Calculated properties

compound	system	theory	remark	molecular adsorption energy (negative if bound) [eV]
bare TiN(100) surface	MoCl5 adsorbed on a full inhibitor layer of butanoic acid (bound by nPrCOOH → C4H7O2* + ½ H2; 5.6 per nm²), surface cell area 1.78 nm²	optB88-vdW//r2SCAN+rVV10	not checked against measurements; the adsorbed precursor is ionized, so this holds only at about one per cell	-1.61
amorphous HfO2 with 6.7 OH per nm²	bis(cyclopentadienyl)cobalt adsorbed, 1.19 nm² cell	HSE06-D3(BJ)//r2SCAN+rVV10	not checked against measurements; one patch of a glass that a learned potential made	-1.27
dried a-SiO2 with strained, exposed Si sites and 1.4 free OH/nm²	methoxo(methyl)bis(methylcyclopentadienyl)hafnium adsorbed, surface cell area 1.45 nm²	HSE06-D3(BJ)//r2SCAN+rVV10	not checked against measurements; one patch of a glass that a learned potential made; the slab has a lower form	-2.24